| Compound | Case | Functional | Remark | E_B(F 1s) (adsorbate-free surface E_vac = 0, calibrated to one experimental line) [eV] |
|---|---|---|---|---|
| fluorinated (-111) facet of m-HfO2 (θ_F = 18.3 nm⁻²) | surface F atom (bonded to 2 Hf; 0.3 Å below the adsorbate-free surface's top heavy atom; one of 2 alike) beside intact adsorbed SiMe3(OMe), θ = 0.76 nm⁻² | PBEsol ΔSCF on r2SCAN+rVV10 geometries | its lab check passed, but had no case like this; the surface is metastable, as it has a lower form; a bond of the surface opens | 692.26 |